Formula	Space group	System	Method	Remark	Result
Ta2NbRu	P4/mmm	-1.5% biaxial strain in the (100) plane	SCAN	-	DOS within ~0.2 eV of EF 0.475 states/eV per atom; Fermi velocity averaged over the Fermi surface 5.883 10⁵ m/s; strain energy 8.135 meV atom⁻¹; mean in-plane normal stress in the tension-positive convention -5.217 GPa
AuCl2IK3Rb	#6	-	MACE-MPA-0 (machine-learned potential)	-	K0 15 GPa
MoSi2V2	#127	-	DFT-HSE06	-	DOS within ~0.2 eV of EF 0.496 states/eV per atom
GaNbNi2	#123	-	OFR2	-	formation energy from the elements -0.32 eV per atom
LaPt4Ag	F-43m	-	MS-B86bl	-	atomic volume 18.2 A^3/atom
VMo2	I4/mmm	-	DFT-HSE06	doubtful: it includes the strain energy of another functional's geometry	formation energy from the elements -0.15 eV per atom
BiTlF6	R-3	-	DFT-PBEsol	-	static relative permittivity 9.5
FNS	#114	at 1 GPa	DD-r2SCANH	-	calculated min. direct gap 6.753 eV
ordered Mg0.2Cd0.8Se	#160	-	PET-OMAD-S (machine-learned potential)	-	K0 50 GPa
AlCoF6	#148	-	PBEsol+SOC	-	magnetic moment 0.50 Bohr magnetons per atom
LaO8Ta2Y	#3	-	N12	doubtful: it includes the strain energy of another functional's geometry	formation energy from the elements -3.22 eV per atom
CuMoPt	#107	-	DFT-r2SCAN	-	basal-plane ρe-ph at room temperature 15.18 uOhm cm; phonon-induced electrical resistivity in the c direction at room temperature 19.24 uOhm cm; electron-phonon coupling constant λ 0.356; electron mean free path at room temperature 7.887 nm
NbPt3Ru6Ta2	#12	-	MACE-MPA-0 (machine-learned potential)	-	K0 295 GPa
ordered Cd0.2Zn0.8S	#160	under +3.6% shear between [0001] and [11-20]	DFT-HSE06	-	nearest-neighbor distance averaged over all atoms 2.363 Å; minimum first-shell coordination distance d_min of Zn 2.343 Å; maximum first-shell Zn–neighbour separation r_max 2.383 Å
Au4GeBi2S	I-42m	on the lattice of In4GeBi2S	DFT-HSE06	-	DOS within ~0.2 eV of EF 0.583 states/eV per atom
Cu2GaTi	#216	-	TM	-	calculated energy band gap 0.00 eV